Calculated properties

CCSD(T)//ωB97X-D3(BJ) run on gas-phase dissociative ionization e⁻ + MoCpH2 → MoH2⁺ (rearranged) + Cp + 2 e⁻ (remark: not checked against measurements) finished: thermochemical reaction threshold ΔE(0 K) = 10.61 eV
rev-vdW-DF2 run on SiCH2CHCH2 on Si-terminated NiSi2(111) finished: shortest C–Si bond length between adsorbate and surface = 1.97 Å, shortest Si-Si bond length at the adsorbate/surface interface = 2.35 Å, shortest Si–Ni bond length between adsorbate and surface = 2.41 Å, C–H bond length in the adsorbate = 1.10 Å, longest C–C bond in the adsorbed species = 1.57 Å, C–Si bond length in the adsorbate = 1.93 Å
r2SCAN+rVV10 run on slab model of the orthorhombic Pca21 HfO2 (110) surface (free-standing, 8 cation layers), polar c axis, coverage of 4 H2O per 36 Å² on each face (remark: not checked against measurements) finished: mid-film polar off-centering as a proportion of bulk, measured along the bulk off-centering direction = 96 %, magnitude of the in-plane relative cation–anion displacement in the middle of the slab = 0.275 Å, magnitude of the out-of-plane cation–anion polar displacement at the film center = 0.000 Å
CCSD(T)//PBE0-D3(BJ) run on gas-phase reaction ZnH(NEtMe) → Zn + HNEtMe (remark: not checked against measurements) finished: heat of reaction at 298 K (ΔH, negative if exothermic) = 14.3 kJ mol⁻¹
LDA run on monoclinic P21/c Hf0.5Zr0.5O2 co-doped with In (12.5%) and Ta (12.5%) on the cation sublattice, 0 GPa, Hf12Zr12In4Ta4O64 quasirandom supercell, single configuration (remark: not checked against measurements) finished: calculated band-gap energy (counting any defect levels) = 3.34 eV
PW6B95-D3(BJ)//ωB97X-D3(BJ) run on the gas-phase oxidative addition W(CO)5 + SiH2Cl2 → WH(SiHCl2)(CO)5 (remark: the same calculation in ωB97M-V missed its lab check on transition metals' reaction enthalpies; the bond is only partly broken in the product) finished: heat of reaction ΔH at 298 K = -92.5 kJ mol⁻¹
rev-vdW-DF2 run on CH2C(O)CHC(CH)O/Ru(0001) adsorption system finished: q_ads (Bader) = -1.34 e, adsorbate-induced work function change, one adsorbate per 1.02 nm² = -0.38 eV, highest-frequency harmonic mode of the adsorbate = 3102 cm^-1
rev-vdW-DF2 run on otherwise H-covered Si(001)-2×1, band of the Ge-Si stretch of SiH3 bonded to Ge (one mode per cell) at the reacting site after the step SiH3CH3(g) → SiH3* + CH3* (at neighbouring atoms of two dimers in one row (bare Ge and bare Ge)), 2.4 nm² cell (remark: the product may have lower forms) finished: harmonic frequency = 336 cm^-1
r2SCAN on HSE06 geometries run on GaP (gallium phosphide), O atom occupying a P lattice site (OP), charge 0, spin 1/2, about C3v symmetry, nucleus: O with 3 Ga at 2.00 Å, part of the defect, 2.9 Å from the atom with the most spin (remark: in a test radical the isotropic part was over 25% off the all-electron value) finished: ¹⁷O Fermi contact term = -180 MHz, anisotropic ¹⁷O hyperfine coupling constant b (A∥ = a + 2b) = -7.33 MHz
RPBE//rev-vdW-DF2 run on atomic Cl adsorbed on Si-terminated CoSi2(111) precovered with 5.4 SiCl per nm², 1.12 nm² cell (remark: the same calculation in rev-vdW-DF2 missed its lab check on clean surfaces) finished: energy of adsorption (negative = exothermic) = -2.45 eV, change in adsorption energy relative to the clean surface (positive = weaker binding) = 0.30 eV
harmonic transition-state theory on r2SCAN+rVV10//rev-vdW-DF2 run on the reaction CH3OH* → CH2OH* + H* on Mo(110) precovered with 2.7 CH2CHCH2 per nm², 1.12 nm² cell (remark: the same calculation in rev-vdW-DF2 missed its lab check on clean surfaces' barriers) finished: log₁₀ of the forward rate constant kf (s⁻¹) at 200 °C = 5.4, log₁₀ of the forward rate constant kf (s⁻¹) at 300 °C = 6.7, log₁₀ of the forward rate constant kf (s⁻¹) at 400 °C = 7.6, log₁₀(k_−1/s⁻¹), reverse step, per site with θ = 1 for each reacting adsorbate, T = 300 °C = 2.0
harmonic transition-state theory on r2SCAN+rVV10//rev-vdW-DF2 run on CH3C(ads) → CH3(ads) + C(ads) on mixed-terminated (Co/Si) CoSi(100) (remark: the same calculation in rev-vdW-DF2 missed its lab check on barriers; the surface itself rearranges; the slab's lower magnetic state isn't used) finished: log₁₀(k_−1/s⁻¹), reverse step, per site with θ = 1 for each reacting adsorbate, T = 300 °C = 2.6
HSE06 on r2SCAN geometries run on Be-substituted GaAs (F-43m, 3.12% Be occupancy on the Ga site, 6.9×10²⁰ cm⁻³), periodically doped with neutral impurities, r2SCAN cell parameters from before doping, excluding SOC (remark: not checked against measurements) finished: hole–dopant scattering potential (rms matrix element × cell volume) for states 0.55 Å⁻¹ apart and 0.27 eV from the band edge = 20 eV Å³
HSE06-D3//r2SCAN+rVV10 run on fluorinated wz-ZnO(10-10) (11.9 F/nm²) with adsorbed O2, undissociated, 0.75 molecules/nm² (remark: not checked against measurements; the surface is metastable, as it has a lower form) finished: adsorption energy, defined as E(adsorbate/surface) − E(surface) − E(free adsorbate) = -0.12 eV
ωB97M-V/C-PCM//B3LYP-D4 run on Si–O bond cleavage in Si(OH)3-OSiH3 (a cluster model of SiO2) by H3PO4 in aqueous solution, 3 extra explicit H2O, [etchant] = 1 M, associative pathway (remark: this method missed its lab check; the change with temperature is unreliable) finished: common logarithm of the transition-state theory (TST) rate per bond per second in 1 molar etchant at 80 °C = 0.6, common logarithm of the transition-state theory (TST) rate per bond per second in 1 molar etchant at 160 °C = 0.8
r2SCAN+rVV10 run on Na2Si2O5 with an amorphous structure, reaction Si-O + H2O → Si-OH + H-O of one molecule with one Si-O bond, at one 1.57 Å bond picked for a low transition state, with the attacked Si bonded to 4 O, and the leaving O to 1 Si and 3 Na at angles of 92°, 100° and 147° to the bond, with the molecule beside it, before it reacts (remark: a learned potential made the glass; other bonds change too) finished: d(Si–O) between the attacked and leaving atoms = 1.57 Å, distance of the molecule's oxygen atom from the attacked silicon atom = 2.67 Å, distance between the O of the molecule and the transferred H = 0.98 Å, O(leaving)–H(transferred) distance = 2.40 Å